Simulation summary

compound & system & theory & remark & coadsorption energy of the two molecules prior to reaction (negative when bound) [eV] & net reaction energy including product desorption, from separated reactants to separated products [eV] & energy of reaction from isolated reactants to isolated products, at the best site identified [eV] & reaction energy ΔE, separated reactants → adsorbed products (before desorption) [eV] & E$_{des}$ (both gaseous products together) [eV] \\
\hline
OH-terminated α-cristobalite SiO$_{2}$(101), 4.9 single SiOH/nm² & reaction O-Si(SiCl3)Cl2* + H2O + H2O → O-Si(SiCl3)Cl(OH)* + HCl + H2O (co-reactant's ligand exchange; following O-H* + Si2Cl6 → O-Si(SiCl3)Cl2* + HCl; the grafted Si is bonded to one O of the surface; SiCl3 = trichlorosilyl), lateral cell area of 1.63 nm² & ωB97M-V//r2SCAN+rVV10 & not checked against measurements & -1.10 & 0.06 & -0.27 & -0.67 & 0.73 \\